r2SCAN+rVV10 predicts that SrBaNF [R3m] has an energy of formation of -2.07 eV/atom.
DFT (PBEsol) gives In5Rh6Li [C2/m] an energy of formation of -0.43 eV/atom.
r2SCAN+rVV10 predicts that Hf2Tl3BBi2 [P-3m1] has an energy of formation of -0.28 eV/atom.
r2SCAN meta-GGA gives Li2Y14IrO14I7Br12 [P-1] an energy of formation of -2.77 eV/atom.
DFT (PBEsol) gives Hf2Y3RbO9 [P2_1/m] an energy of formation of -3.36 eV/atom.
r2SCAN meta-GGA gives CaPd3O4 [Pm-3n] an energy of formation of -1.36 eV/atom.
MS2 gives Rb2Si4O9 [P-1] an energy of formation of -2.68 eV/atom. Measurements on Rb2Si4O9 (phase not stated) find a formation enthalpy of -980.8 kcal/mol (single crystal, 298 K).
r2SCAN meta-GGA predicts that SnZr4B2N2 [P-6m2] has an energy of formation of -1.27 eV/atom.